Computed values

When orthorhombic Mg$_6$ZnBi (No. 38) is calculated with DFT (r2SCAN), the electrons per atom (filled shells, Zn 3d) is 10, the band centre from the Fermi level (filled shells, Zn 3d) is -7.43 eV, the electrons per atom (filled shells, Bi 6s) is 1.9, the band centre from the Fermi level (filled shells, Bi 6s) is -11.55 eV, the electrons per atom (filled shells, Bi 6p) is 4.6 and the band centre from the Fermi level (filled shells, Bi 6p) is -3.44 eV.
We ran DFT (r2SCAN) on Y5MgRh6 (Immm) and found that its electrons per atom (filled shells, Y 4d) is 2.0, its band centre from the Fermi level (filled shells, Y 4d) is -2.55 eV, its electrons per atom (filled shells, Rh 4d) is 8.5 and its band centre from the Fermi level (filled shells, Rh 4d) is -2.38 eV.
When orthorhombic Rb$_2$AlH$_2$F$_3$ (No. 65) is calculated with DFT (r2SCAN), the electrons per atom (filled shells, F 2p) is 5.7 and the band centre from the valence band top (filled shells, F 2p) is -3.89 eV.
When monoclinic Cs$_2$Sc$_2$PaTe$_6$ (No. 12) is calculated with r²SCAN+rVV10, the electrons per atom (filled shells, Cs 5p) is 6.0, the band centre from the valence band top (filled shells, Cs 5p) is -9.59 eV, the electrons per atom (filled shells, Sc 3d) is 1.6, the electrons per atom (filled shells, Pa 6d) is 2.5, the electrons per atom (filled shells, Pa 5f) is 1.8 and the band centre from the valence band top (filled shells, Pa 5f) is -0.73 eV.
When monoclinic Tl$_3$Bi$_2$SbTe$_6$ (No. 12) is calculated with r²SCAN+rVV10, the electrons per atom (filled shells, Tl 6s) is 1.9, the band centre from the valence band top (filled shells, Tl 6s) is -5.22 eV, the electrons per atom (filled shells, Tl 6p) is 1.2, the electrons per atom (filled shells, Bi 6s) is 2.0, the band centre from the valence band top (filled shells, Bi 6s) is -11.04 eV and the electrons per atom (filled shells, Bi 6p) is 2.6.
When hexagonal ordered Ba$_{0.5}$Sr$_{0.5}$Au$_2$ (No. 191) is calculated with DFT (r2SCAN), the electrons per atom (filled shells, Ba 5p) is 6.0, the band centre from the Fermi level (filled shells, Ba 5p) is -14.05 eV, the electrons per atom (filled shells, Au 5d) is 9.8 and the band centre from the Fermi level (filled shells, Au 5d) is -4.45 eV.
When tetragonal La$_2$Ir$_3$GaGe$_4$ (No. 115) is calculated with DFT (r2SCAN), the electrons per atom (filled shells, La 5d) is 2.1, the band centre from the Fermi level (filled shells, La 5d) is -2.70 eV, the electrons per atom (filled shells, La 4f) is 0.2, the band centre from the Fermi level (filled shells, La 4f) is -1.77 eV, the electrons per atom (filled shells, Ir 5d) is 8.1 and the band centre from the Fermi level (filled shells, Ir 5d) is -2.68 eV.
We ran DFT (r2SCAN) on cubic LiGaRh$_4$O$_8$ (No. 216) and found that its electrons per atom (filled shells, Ga 4s) is 0.6, its band centre from the valence band top (filled shells, Ga 4s) is -7.29 eV, its electrons per atom (filled shells, Ga 4p) is 0.7, its band centre from the valence band top (filled shells, Ga 4p) is -5.80 eV, its electrons per atom (filled shells, Rh 4d) is 7.3 and its band centre from the valence band top (filled shells, Rh 4d) is -2.33 eV.
We ran r²SCAN+rVV10 on C7H11LaN10O6 (I212121) and found that its electrons per atom (filled shells, O 2p) is 4.9, its band centre from the valence band top (filled shells, O 2p) is -3.17 eV, its electrons per atom (filled shells, N 2p) is 3.4, its band centre from the valence band top (filled shells, N 2p) is -3.33 eV, its electrons per atom (filled shells, H 1s) is 0.5 and its band centre from the valence band top (filled shells, H 1s) is -6.03 eV.
When tetragonal LaNi$_2$Si$_3$ (No. 139) is calculated with DFT (r2SCAN), the electrons per atom (filled shells, La 5d) is 2.4, the band centre from the Fermi level (filled shells, La 5d) is -2.89 eV, the electrons per atom (filled shells, La 4f) is 0.2, the band centre from the Fermi level (filled shells, La 4f) is -2.02 eV, the electrons per atom (filled shells, Ni 3d) is 8.9 and the band centre from the Fermi level (filled shells, Ni 3d) is -2.26 eV.
When orthorhombic ScCu$_6$Ga$_6$ (No. 71) is calculated with DFT (r2SCAN), the electrons per atom (filled shells, Sc 3d) is 2.0, the band centre from the Fermi level (filled shells, Sc 3d) is -1.99 eV, the electrons per atom (filled shells, Cu 3d) is 9.7, the band centre from the Fermi level (filled shells, Cu 3d) is -3.68 eV, the electrons per atom (filled shells, Ga 4s) is 1.2 and the band centre from the Fermi level (filled shells, Ga 4s) is -6.77 eV.
When monoclinic La$_3$Co$_2$Si$_4$ (No. 12) is calculated with DFT (r2SCAN), the electrons per atom (filled shells, Si 3p) is 2.8 and the band centre from the Fermi level (filled shells, Si 3p) is -2.78 eV.
When tetragonal Mg$_2$Pd$_6$B (No. 123) is calculated with DFT (r2SCAN), the electrons per atom (filled shells, Pd 4d) is 9.4, the band centre from the Fermi level (filled shells, Pd 4d) is -2.87 eV, the electrons per atom (filled shells, B 2p) is 2.4 and the band centre from the Fermi level (filled shells, B 2p) is -4.98 eV.
When monoclinic Hf$_2$TiNi$_3$PdAs$_4$ (No. 6) is calculated with DFT (r2SCAN), the electrons per atom (filled shells, Pd 4d) is 9.2, the band centre from the Fermi level (filled shells, Pd 4d) is -3.91 eV, the electrons per atom (filled shells, As 4s) is 1.5, the band centre from the Fermi level (filled shells, As 4s) is -12.34 eV, the electrons per atom (filled shells, As 4p) is 3.8 and the band centre from the Fermi level (filled shells, As 4p) is -4.50 eV.
When rhombohedral Na$_2$LiTlCl$_6$ (No. 146) is calculated with r²SCAN+rVV10, the electrons per atom (filled shells, Tl 6s) is 1.0, the band centre from the valence band top (filled shells, Tl 6s) is -5.22 eV, the electrons per atom (filled shells, Tl 6p) is 1.3, the electrons per atom (filled shells, Cl 3p) is 5.6 and the band centre from the valence band top (filled shells, Cl 3p) is -0.93 eV.
When tetragonal Hf$_2$MnCo$_5$B$_2$ (No. 127) is calculated with DFT (r2SCAN), the electrons per atom (filled shells, Hf 5d) is 3.1, the band centre from the Fermi level (filled shells, Hf 5d) is -3.24 eV, the electrons per atom (filled shells, Mn 3d) is 5.6, the band centre from the Fermi level (filled shells, Mn 3d) is -2.62 eV, the electrons per atom (filled shells, Co 3d) is 7.8 and the band centre from the Fermi level (filled shells, Co 3d) is -2.34 eV.
When triclinic C$_{12}$H$_{11}$NO$_3$ (No. 2) is calculated with r²SCAN+rVV10, the electrons per atom (filled shells, N 2p) is 3.3 and the band centre from the valence band top (filled shells, N 2p) is -5.50 eV.
When monoclinic AgVO(AsO$_4$) (No. 15) is calculated with r²SCAN+U, the electrons per atom (filled shells, Ag 4d) is 9.9, the band centre from the valence band top (filled shells, Ag 4d) is -1.16 eV, the electrons per atom (filled shells, V 3d) is 2.9, the band centre from the valence band top (filled shells, V 3d) is -3.43 eV, the electrons per atom (filled shells, As 4s) is 0.5 and the band centre from the valence band top (filled shells, As 4s) is -9.81 eV.
When Y3Zn4Al2 (C2/m) is calculated with DFT (r2SCAN), the electrons per atom (filled shells, Y 4d) is 2.4, the band centre from the Fermi level (filled shells, Y 4d) is -1.93 eV, the electrons per atom (filled shells, Zn 3d) is 9.9, the band centre from the Fermi level (filled shells, Zn 3d) is -7.31 eV, the electrons per atom (filled shells, Al 3p) is 2.9 and the band centre from the Fermi level (filled shells, Al 3p) is -2.14 eV.
We ran DFT (r2SCAN) on trigonal ordered Ba$_{0.5}$Ca$_{0.5}$PdAs (No. 164) and found that its electrons per atom (filled shells, As 4p) is 4.2 and its band centre from the Fermi level (filled shells, As 4p) is -2.48 eV.
We ran r²SCAN+rVV10 on orthorhombic ordered Hf$_{0.75}$Zr$_{0.25}$Bi (No. 59) and found that its electrons per atom (filled shells, Bi 6p) is 3.4 and its band centre from the Fermi level (filled shells, Bi 6p) is -2.54 eV.
When orthorhombic MgRh$_6$Al$_5$ (No. 71) is calculated with DFT (r2SCAN), the electrons per atom (filled shells, Rh 4d) is 8.5, the band centre from the Fermi level (filled shells, Rh 4d) is -3.14 eV, the electrons per atom (filled shells, Al 3p) is 2.1 and the band centre from the Fermi level (filled shells, Al 3p) is -4.36 eV.
When tetragonal VCrAl (No. 107) is calculated with DFT (r2SCAN), the electrons per atom (filled shells, V 3d) is 3.9, the band centre from the valence band top (filled shells, V 3d) is -1.66 eV, the electrons per atom (filled shells, Cr 3d) is 5.2, the band centre from the valence band top (filled shells, Cr 3d) is -1.96 eV, the electrons per atom (filled shells, Al 3p) is 2.4 and the band centre from the valence band top (filled shells, Al 3p) is -3.15 eV.
When rhombohedral K$_3$U$_3$VSe$_8$ (No. 166) is calculated with r²SCAN+rVV10, the electrons per atom (filled shells, K 3p) is 6.0, the band centre from the Fermi level (filled shells, K 3p) is -14.66 eV, the electrons per atom (filled shells, U 6d) is 2.2, the electrons per atom (filled shells, U 5f) is 3.0, the band centre from the Fermi level (filled shells, U 5f) is -0.82 eV and the electrons per atom (filled shells, V 3d) is 3.7.
When orthorhombic BaGaF$_5$ (No. 19) is calculated with DFT (r2SCAN), the electrons per atom (filled shells, Ba 5p) is 5.9, the band centre from the valence band top (filled shells, Ba 5p) is -8.18 eV, the electrons per atom (filled shells, Ga 4s) is 0.4, the band centre from the valence band top (filled shells, Ga 4s) is -4.77 eV, the electrons per atom (filled shells, Ga 4p) is 0.6 and the band centre from the valence band top (filled shells, Ga 4p) is -2.83 eV.
When tetragonal Tl$_5$Te$_2$I (No. 140) is calculated with r²SCAN+rVV10, the electrons per atom (filled shells, Tl 6s) is 1.8, the band centre from the valence band top (filled shells, Tl 6s) is -5.26 eV, the electrons per atom (filled shells, Tl 6p) is 1.1, the electrons per atom (filled shells, Te 5s) is 1.7, the band centre from the valence band top (filled shells, Te 5s) is -10.72 eV and the electrons per atom (filled shells, Te 5p) is 4.3.
When tetragonal Rh$_2$VGe (No. 139) is calculated with DFT (r2SCAN), the electrons per atom (filled shells, Ge 4p) is 2.9 and the band centre from the Fermi level (filled shells, Ge 4p) is -4.52 eV.
When monoclinic Cu$_2$InS$_3$ (No. 9) is calculated with DFT (r2SCAN), the electrons per atom (filled shells, Cu 3d) is 9.6, the band centre from the Fermi level (filled shells, Cu 3d) is -2.20 eV, the electrons per atom (filled shells, In 5s) is 1.0, the band centre from the Fermi level (filled shells, In 5s) is -6.86 eV, the electrons per atom (filled shells, In 5p) is 1.5 and the electrons per atom (filled shells, S 3p) is 4.8.
We ran DFT (r2SCAN) on Sc2RuSi2 (P4/mbm) and found that its electrons per atom (filled shells, Sc 3d) is 1.9, its band centre from the Fermi level (filled shells, Sc 3d) is -2.13 eV, its electrons per atom (filled shells, Ru 4d) is 7.5, its band centre from the Fermi level (filled shells, Ru 4d) is -2.17 eV, its electrons per atom (filled shells, Si 3p) is 3.1 and its band centre from the Fermi level (filled shells, Si 3p) is -3.15 eV.
We ran DFT (r2SCAN) on La6MgRu2 (C2/m) and found that its electrons per atom (filled shells, La 5d) is 2.4, its band centre from the Fermi level (filled shells, La 5d) is -1.48 eV, its electrons per atom (filled shells, La 4f) is 0.2, its band centre from the Fermi level (filled shells, La 4f) is -1.46 eV, its electrons per atom (filled shells, Ru 4d) is 7.2 and its band centre from the Fermi level (filled shells, Ru 4d) is -2.14 eV.
We ran r²SCAN+U on monoclinic CsFePO$_4$ (No. 4) and found that its electrons per atom (filled shells, Cs 5p) is 6.0, its band centre from the valence band top (filled shells, Cs 5p) is -8.06 eV, its electrons per atom (filled shells, Fe 3d) is 6.2, its band centre from the valence band top (filled shells, Fe 3d) is -3.43 eV, its electrons per atom (filled shells, P 3p) is 1.1 and its band centre from the valence band top (filled shells, P 3p) is -6.59 eV.
When orthorhombic HfNiRhPd (No. 47) is calculated with DFT (r2SCAN), the electrons per atom (filled shells, Hf 5d) is 2.9, the band centre from the Fermi level (filled shells, Hf 5d) is -3.09 eV, the electrons per atom (filled shells, Ni 3d) is 8.8, the band centre from the Fermi level (filled shells, Ni 3d) is -1.68 eV, the electrons per atom (filled shells, Rh 4d) is 8.4 and the band centre from the Fermi level (filled shells, Rh 4d) is -2.62 eV.